Computed values

r2SCAN predicts that TiCo5S6 (space group P-31m) has a formation energy from the elements of -0.52 eV per atom.
r2SCAN predicts that Mg3Rh2CuIn3 (space group P-62m) has a near-Fermi-level density of states (DOS, window half-width ≈ 0.2 eV) of 0.404 states/eV per atom.